Computed values

| formula | space group | system | functional | remark | result |
|---|---|---|---|---|---|
| bare Ag(111) | - | ordered monolayer of the thiol C12H23F3S (R-SH → RS* + ½ H2, R = 12,12,12-trifluorododecyl), 3.47 molecules per nm², 1 per cell | r2SCAN+rVV10 on rev-vdW-DF2 geometries | not checked against measurements; without the metal adatoms that real thiolates bind | reaction energy per molecule (from the uncoated surface and the gas, negative if favourable) -1.89 eV |
| clean amorphous InGaZnO<sub>4</sub> surface | - | reaction WF6 → WF5* + F* (dissociative adsorption), 1.16 nm² cell | r2SCAN+rVV10 | one patch of a glass that a learned potential made; other bonds change too; charges from the smooth valence density | Bader charge of the reacting Zn atom at the transition state 1.34 e; Bader charge of the reacting O atom at the transition state -1.03 e; Bader charge of the reacting W atom at the transition state 3.32 e; Bader charge of the reacting F atom at the transition state -0.78 e |
| rutile SnO2 | P42/mnm | Nb on Sn's site next to a vacancy of Sn, charge -2, spin 1/2, about C1 symmetry, nucleus: Nb with 6 O at 1.80 to 2.17 Å, part of the defect, 5.02 Å from the atom with the most spin | HSE06 | transition-metal guests' couplings missed their lab check | principal ⁹³Nb hyperfine value (smallest in size) 0.22 MHz; principal ⁹³Nb hyperfine value (middle in size) -0.23 MHz; principal ⁹³Nb hyperfine value (largest in size) -0.26 MHz; core-polarization part of the isotropic ⁹³Nb hyperfine coupling 0.01 MHz |
| hydroxylated α-Al<sub>2</sub>O<sub>3</sub>(0001) slab carrying 15.3 bridging OH groups per square nanometre | - | reaction O-H* + Zr(OMe)4 → O-Zr(OMe)3* + MeOH (first ligand exchange), 1.37 nm² cell | HSE06-D3(BJ)//r2SCAN+rVV10 | r2SCAN+rVV10 missed its lab check on barriers | activation barrier (from the adsorbed state) 0.33 eV; transition-state energy (relative to the separated reactants) -1.70 eV; reverse barrier (from the adsorbed products) 0.63 eV; overall barrier (largest rise from any state to a later one, desorption included) 0.69 eV |
| hydroxylated monoclinic HfO2(-111), with 2.3 terminal OH, 2.3 bridging OH and 2.3 H2O per nm² | - | reaction O-H* + Hf(NMe2)4 → O-Hf(NMe2)3* + HNMe2 (first ligand exchange), 1.31 nm² cell | r2SCAN+rVV10 | - | highest occupied level of the slab (before the step, relative to vacuum) -6.56 eV; lowest unoccupied level of the slab (before the step, relative to vacuum) -1.74 eV; change in the cell's outward dipole (at the transition state, from the surface before the step) 0.28 e Å |
| Co adatom on Au(100) | - | - | transition-state theory on PBEsol with r2SCAN+rVV10's prefactor | the same calculation in r2SCAN+rVV10 missed its lab check on barriers; the prefactor is assumed, and may be tenfold off | rate per path of exchange with a surface atom (25 °C) 7.7e+07 s⁻¹; rate per path of exchange with a surface atom (100 °C) 7e+08 s⁻¹; rate per path of exchange with a surface atom (250 °C) 8.8e+09 s⁻¹; rate per path of exchange with a surface atom (400 °C) 3.6e+10 s⁻¹ |
| HZO | Pc | Y–H defect pair (Y<sub>Hf</sub>–H<sub>i</sub>), polar orthorhombic phase, Hf and Zr in alternate (001) planes, charge -1, spin 1/2, about C1 symmetry, nucleus: Zr with 7 O at 2.10 to 2.30 Å and 1 H at 2.57 Å, with the most spin | DD-PBE0 on HSE06 geometries | hardly checked against measurements for such a metal; this charge is never the stable one; much of the isotropic part may be the PAW potential's error; the isotropic part is numerically unsure by about 3 MHz; the orbital term is left out, and may be large; the isotropic part lacks core polarization | isotropic ⁹¹Zr hyperfine coupling a 32.4 MHz |
| Ge(001)-(2×1), bare except at the reaction site | - | reaction Br* + H* → HBr(g) (recombinative desorption) at facing atoms of two dimer rows (Ge-Br and Sn-H), 2.56 nm² cell | HSE06-D3(BJ)//r2SCAN+rVV10 | not checked against measurements | reaction energy (to the separated products) 1.42 eV; reaction energy (to the adsorbed products, before desorption) 0.94 eV; desorption energy of the gaseous product 0.49 eV |
| α-quartz SiO<sub>2</sub>(0001) surface at a geminal hydroxyl coverage of 9.7 nm⁻² | - | C atom (in a molecule with no bond to the surface; bonded to H, O and 2 C) of intact adsorbed iPrOH, coverage 0.70 per nm² | r2SCAN+rVV10 | - | bond length C-H 1.10 Å; bond length C-O 1.45 Å; bond length C-C 1.51 Å; height above the adsorbate-free surface's top heavy atom 2.2 Å |
| amorphous Ga-Zn-O with Ga:Zn = 1:5 | - | O atom (bonded to 1 Ga and 2 Zn at 1.83 to 2.02 Å), defect-free, quenched sample 6 | r2SCAN | such values missed their lab check; a learned potential made the glass; the sign means little, as η is near 1 | quadrupole coupling C_Q of ¹⁷O -3.82 MHz; field-gradient asymmetry η 0.91 |
| hydroxylated anatase TiO2(001), with 4.7 terminal OH per nm² | - | surface Ti atom (bonded to 5 O, and to Cl of the adsorbate; 1.6 Å below the adsorbate-free surface's top heavy atom) beside intact adsorbed SiH2Cl2, coverage 0.78 per nm² | PBEsol ΔSCF on r2SCAN+rVV10 geometries | its lab check passed, but had no case like this; the real surface's full reconstruction is left out; partly dissociated, with a bond stretched by over 18%; its calibration, in a metal, may not carry over; less sure for a transition metal in a compound | core-level Ti 2p3/2 binding energy (from the vacuum level of the adsorbate-free surface, calibrated to one measured line) 462.96 eV |
| interstitial H in amorphous In-Ga-Mg oxide (In:Ga:Mg = 1:1:1) | - | mean over 5 sites with 2 In + 1 Mg around the hydroxyl's O, Fermi level at the conduction band minimum, against ½H2 | HSE06 | a learned potential made the glass; not checked against measurements | formation energy (charge +1) -0.23 eV |
| bare β-Ga2O3(010) | - | surface Ga atom (bonded to 3 O, and to O of the adsorbate; 0.2 Å below the adsorbate-free surface's top heavy atom) beside reacted MoO2Cl2 (split into ClMoO2 (on Ga and O) and Cl (on Ga)), coverage 0.73 per nm² | r2SCAN on r2SCAN+rVV10 geometries | the surface is metastable, as it has a lower form; other products may be lower | Bader charge of Ga (ground state) 1.88 e; Bader charge of Ga (with the core hole, counting its charge) 2.27 e |
| interstitial O<sub>2</sub> molecule in amorphous In-Ga-Zn oxide (In:Ga:Zn = 1:3:2) | - | at a site beside a void where it rests at charge 0 as a triplet O2 molecule, with O bonded to no metal, and O bonded to no metal | HSE06 (relaxed in HSE06) | a learned potential made the glass; not checked against measurements, and a related check on crystals missed; one site in one model | transition level below conduction band (-1/-2) 0.80 eV |
| bare Cu(110) | - | ordered monolayer of the carboxylic acid C11H5F17O2 (R-COOH → RCOO* + ½ H2, R = 1H,1H,2H,2H-perfluorodecyl), 3.19 molecules per nm², 2 per cell | rev-vdW-DF2 | this kind of calculation missed its lab check; such tilts were far too large | mean tilt of the tails from the surface normal 37.5 degrees |
| cubic yttrium oxide | Ia-3 | Bi-on-Y substitution (Bi<sub>Y</sub>), on the Y site with 6 O neighbours at a mean 2.28 Å, net spin 0 μB at charge -2 and 1 μB at charge -3, in a metastable form at charge -3 | DD-r2SCAN | one charge is never the lowest (negative U); such values missed their lab check | relaxation energy (charge -2, from the geometry of charge -3) 1.63 eV; Huang Rhys factor (charge -2, from the geometry of charge -3) 64; effective phonon energy (charge -2, along the -2/-3 configuration coordinate) 22 meV; effective phonon energy (charge -3, along the -2/-3 configuration coordinate) 20 meV |
| reaction Ru(C6H6)(chd)* + O* → Ru(cyclo[CCHCHCHCHCH])(chd)* + OH* on Ru(0001) precovered with 7.5 O per nm² | - | 1.59 nm² cell, chd: 1,3-cyclohexadiene | harmonic transition-state theory on optB88-vdW//rev-vdW-DF2 | the same calculation in rev-vdW-DF2 missed its lab check on clean surfaces' barriers; a lower path, on which other bonds change too, may exist; may be too fast, as any rise to the separated fragments isn't counted | log10 of the forward rate constant in s⁻¹ (200 °C, per site at unit coverages) -0.8; log10 of the forward rate constant in s⁻¹ (300 °C, per site at unit coverages) 1.6; log10 of the forward rate constant in s⁻¹ (400 °C, per site at unit coverages) 3.3 |
| cubic cadmium telluride | - | Ag–Na defect pair (Ag<sub>Cd</sub>–Na<sub>Cd</sub>), charge 0, Cs symmetry, local vibrational mode: the 4th highest of 4 found about its light atoms, mostly of atoms other than the defect's Na | r2SCAN | may lie within the host's longitudinal optical band | harmonic wavenumber 161 cm-1 |
| (10-10) face of AlN whose topmost Al atoms each carry one OH and whose topmost N atoms each carry one H | - | band of the O-H stretch of weakly hydrogen-bonded OH bonded to Al (3 modes per cell) at the reacting site before the step O-H* + SiMe3(NMe2) → O-SiMe3* + HNMe2, 0.9 nm² cell | rev-vdW-DF2 | not checked against measurements | infrared intensity (per cell, field normal to the surface) 38 km/mol |
| β-Si3N4(0001) with 6.0 NH2 and 6.0 NH per nm² | - | band of the scissor of NH2 bonded to Hf and Si (2 modes per cell) at the reacting site after the step N-H* + N-Hf(NH2)3* → (N)2Hf(NH2)2* + NH3 (earlier: HfCl4 binds at N-H and loses Cl as HCl, then NH3 replaces the grafted group's Cl with NH2, releasing HCl (three times)), 1.5 nm² cell | r2SCAN+rVV10 | not checked against measurements; the product may have lower forms | infrared intensity (per cell, field normal to the surface) 10 km/mol |
| amorphous In-Zn-O with In:Zn = 1:5 | - | O atom (bonded to 1 In and 3 Zn; 3.20 Å from the defect) at interstitial H (charge +1; as a hydroxyl; nearest metals In at 2.5 Å, Zn at 2.5 Å, Zn at 2.6 Å, Zn at 2.8 Å and Zn at 2.8 Å) | HSE06 on r2SCAN geometries | such values missed their lab check; a learned potential made the glass; includes a lasting rearrangement of the glass; the sign means little, as η is near 1 | quadrupole coupling C_Q of ¹⁷O -3.47 MHz |
| amorphous In-Ga-O with In:Ga = 1:2 | - | O atom (bonded to 2 In and 1 Ga; 3.87 Å from the defect) at an O vacancy (charge 0; the missing O was bonded to 3 Ga; nearest metals Ga at 1.6 Å, Ga at 2.0 Å, Ga at 2.1 Å, In at 3.3 Å and Ga at 3.4 Å) | LAK on r2SCAN geometries | such values missed their lab check; a learned potential made the glass; includes a lasting rearrangement of the glass; the sign means little, as η is near 1 | quadrupole coupling C_Q of ¹⁷O 3.80 MHz |
| wurtzite AlN co-doped with Mg (37.5% of cation sites) and W (12.5% of cation sites) | - | stress-free, one quasi-random Al24Mg18W6N48 cell, uniform polarization reversal through the layered hexagonal structure | PBEsol | not checked against measurements; an electronic state is unsure; a structure wasn't relaxed in its final electronic state; a structure has almost no gap, so the k-mesh may be too coarse; sensitive to the k-mesh or electronic state | switching barrier 29.1 meV per formula unit; energy of the reversed state relative to the start, with the dopants left in place 26.9 meV per formula unit |
| Ge(001)-(2×1), bare except at the reaction site | - | reaction I* + H* → HI(g) (recombinative desorption) at neighbouring atoms of two dimers in one row (Ge-I and Ge-H), 2.56 nm² cell | HSE06-D3(BJ)//r2SCAN+rVV10 | not checked against measurements | reaction energy (to the separated products) 2.15 eV |